Calculated properties

According to RPBE+D3, a two-dimensional (2D) nanosheet of BiSb₃Te₆ (biaxial strain ε∥ = +1%) has an electron affinity χ of 4.2 eV.